{"formula": "clean Al(100) surface after addition of 25.1 F/nm²", "case": "recoil ejection of F from the surface, 1.27 nm² slab at 0 K, outermost F launched along the outward normal, 2 bonds to substrate Al", "xc": "r2SCAN", "mean length of its F-Al bonds to the surface (before the kick) [Å]": 1.83, "Bader charge of the kicked F (before the kick) [e]": -0.85, "mean Bader charge of the Al bonded to it (before the kick) [e]": 2.57}